Calculated properties

Mg₂Ga₃Al₃ (Pmmm, no. 47) by r2SCAN -> Fermi-level density of states 0.34 per eV per atom
LaCu₂Al₄ (Pnma, no. 62) by r2SCAN -> Fermi-level density of states 0.27 per eV per atom
ScMn3Si2 (P6/mmm) by r2SCAN -> Fermi-level density of states 0.43 per eV per atom
MoNi₄ (I4/m, no. 87) by r2SCAN -> Fermi-level density of states 1.06 per eV per atom
AgTeSe₂ (I4/mmm, no. 139) by r2SCAN -> Fermi-level density of states 0.57 per eV per atom
Zr₃Te₄ (P6₃/m, no. 176) by r2SCAN+rVV10 -> Fermi-level density of states 0.29 per eV per atom
Ce3ReN6 (Cmc21) by r2SCAN -> Fermi-level density of states 0.65 per eV per atom
Pd₁₂GaBi₃ (P4/mmm, no. 123) by r2SCAN -> Fermi-level density of states 0.48 per eV per atom
Ca₃Ni₄As₄ (Pmmm, no. 47) by r2SCAN -> Fermi-level density of states 0.50 per eV per atom
Y₆Co₂Ag (Immm, no. 71) by r2SCAN -> Fermi-level density of states 1.00 per eV per atom
Ba₃Au₂ (R3̄m, no. 166) by r2SCAN+rVV10 -> Fermi-level density of states 0.40 per eV per atom
Ir₂ZrGe (Cmcm, no. 63) by r2SCAN -> Fermi-level density of states 0.62 per eV per atom
Mg₃CuAl₃Si₂ (P6̄2m, no. 189) by r2SCAN -> Fermi-level density of states 0.29 per eV per atom
TiTa₆Rh (Amm2, no. 38) by r2SCAN -> Fermi-level density of states 0.88 per eV per atom
Ti₂CuB₂ (Cmmm, no. 65) by r2SCAN -> Fermi-level density of states 0.36 per eV per atom
RhZnIn (P6̄2m, no. 189) by r2SCAN -> Fermi-level density of states 0.41 per eV per atom
Rh₂Ge (Pnma, no. 62) by r2SCAN -> Fermi-level density of states 0.79 per eV per atom
costibite (cobalt antimony sulfide) by r2SCAN -> Fermi-level density of states 0.044 per eV per atom
Lu₅Co₄Ge₁₀ (P4/mbm, no. 127) by r2SCAN -> Fermi-level density of states 0.43 per eV per atom
Co₉Ge₄B₂ (I4̄2m, no. 121) by r2SCAN -> Fermi-level density of states 0.40 per eV per atom
La₈CoRuIr₂ (P2/m, no. 10) by r2SCAN -> Fermi-level density of states 0.73 per eV per atom
YMgIr2Ga2 (P-3m1) by r2SCAN -> Fermi-level density of states 0.21 per eV per atom
La₂PtGa₇ (P4̄m2, no. 115) by r2SCAN -> Fermi-level density of states 0.37 per eV per atom
Sc5Ni4Si6 (Immm) by r2SCAN -> Fermi-level density of states 0.27 per eV per atom